Sc2Ir [Fd-3m] / r2SCAN, with independent particles / extinction coefficient k of the film at 365 nm: 2.75 / real part of the film's complex refractive index at 365 nm: 2.70
La2Zn6Ge3 [P-62m] / r2SCAN, with independent particles / extinction coefficient k of the film at 365 nm: 3.43 / real part of the film's complex refractive index at 365 nm: 2.60
SrCaCu(PO4)2 [Cm] / r2SCAN+U with the gap of HSE06, with independent particles / extinction coefficient k of the film at 365 nm: 0.00 / real part of the film's complex refractive index at 365 nm: 1.71
Y6IrSe5 [C2/m] / r2SCAN, with independent particles / extinction coefficient k of the film at 365 nm: 1.14 / real part of the film's complex refractive index at 365 nm: 2.79
La2Zr2O7 (lanthanum zirconate) [Fd-3m] / r2SCAN with the gap of HSE06, with independent particles / extinction coefficient k of the film at 365 nm: 0.00 / real part of the film's complex refractive index at 365 nm: 2.14
Y2Zn17 [R-3m] / r2SCAN, with independent particles / extinction coefficient k of the film at 365 nm: 3.96 / real part of the film's complex refractive index at 365 nm: 1.95
Sc3Te3Se [I4132] / r2SCAN, with independent particles / extinction coefficient k of the film at 365 nm: 1.49 / real part of the film's complex refractive index at 365 nm: 2.87
Sc3AsTe2 [R-3m] / r2SCAN+rVV10, with independent particles / extinction coefficient k of the film at 365 nm: 1.60 / real part of the film's complex refractive index at 365 nm: 2.71
CrTiO4(SO4) [P3] / r2SCAN+U with the gap of HSE06, with independent particles / extinction coefficient k of the film at 365 nm: 0.14 / real part of the film's complex refractive index at 365 nm: 2.65
Li3Nb6O11 [P-3m1] / r2SCAN, with independent particles / extinction coefficient k of the film at 365 nm: 0.84 / real part of the film's complex refractive index at 365 nm: 2.40
NaZnSb2 [Pmmn] / r2SCAN+rVV10, with independent particles / extinction coefficient k of the film at 365 nm: 2.16 / real part of the film's complex refractive index at 365 nm: 3.13
Fe6CoAl [P4/mmm] / r2SCAN, with independent particles / extinction coefficient k of the film at 365 nm: 2.96 / real part of the film's complex refractive index at 365 nm: 2.30
Pt2In [I41/amd] / r2SCAN, with independent particles / extinction coefficient k of the film at 365 nm: 2.45 / real part of the film's complex refractive index at 365 nm: 2.09
BaTi4Se8 [R-3m] / r2SCAN+rVV10, with independent particles / extinction coefficient k of the film at 365 nm: 0.91 / real part of the film's complex refractive index at 365 nm: 3.03
Ca2Pd4In3 [C2/m] / r2SCAN, with independent particles / extinction coefficient k of the film at 365 nm: 2.06 / real part of the film's complex refractive index at 365 nm: 1.64
Sc2NiGe [P21/m] / r2SCAN, with independent particles / extinction coefficient k of the film at 365 nm: 2.21 / real part of the film's complex refractive index at 365 nm: 2.27